DFT results

- La8Sb2SeS5 in Fmmm: vdW-DF2 (remark: doubtful: it includes the strain energy of another functional's geometry) mixing enthalpy with respect to Pmmm La4SbSe3 and Pmmm La4SbS3 8.017 meV/atom